First-principles data

gas-phase dissociative ionization e⁻ + Hf(NEtMe)3 → Hf(NEtMe)2 + NEtMe⁺ (rearranged) + 2 e⁻ by PBE0-D3(BJ)//ωB97X-D3(BJ) (remark: not checked against measurements) => thermochemical threshold at 0 K 9.16 eV
reaction in water in which HO₂⁻ oxidizes the Ge–Si bond of Ge(OSiH₃)₃-SiH₃ (a molecular model of SiGe underneath its native oxide), reactants plus 3 explicit H2O, etchant conc. 1 M, multistep oxidative route by r2SCAN-D4/SMD//B3LYP-D4 (remark: this method missed its lab check; the vibrations don't confirm a saddle) => free energy of the Ge–O bond-forming transition state TS1 relative to the isolated reactants at 25 °C 21.3 kJ mol⁻¹
surface reaction Al(C₂H₅)₃F* + IrF₅* ⟶ Al(C₂H₅)₂F* + Ir(C₂H₅)F₅* on the Al/Ir-terminated IrAl(110) slab by harmonic transition-state theory on rev-vdW-DF2 (remark: this method missed its lab check on barriers; a lower path, on which other bonds change too, may exist; only an estimate, as no saddle converged; further bonds break past the saddle) => log10 of the backward rate constant in site⁻¹ s⁻¹ at 300 °C and unit coverages -3.5
La,Gd-codoped polar orthorhombic (Pca2_1) Hf₀.₅Zr₀.₅O₂ with La on 3.12% and Gd on 3.12% of the cation sites and compensating vacancies on 1.56% of the O sites, mechanically free, single Hf₁₅Zr₁₅LaGdO₆₃ SQS, monodomain, long axis as 1, polarization as 3, sign of P taken from the fluorite reference by r²SCAN (remark: not checked against measurements) => piezoelectric charge constant d33 -2.1 pm/V, piezoelectric charge constant d31 -3.0 pm/V, piezoelectric charge constant d32 -3.0 pm/V, piezoelectric charge constant d15 -3.4 pm/V, piezoelectric charge constant d24 7.4 pm/V, d33,f of a substrate-clamped film along the c axis -3.95 pm/V